MnNi₆Ge (Fm3̄m); r²SCAN+rVV10; formation energy -0.21 eV per atom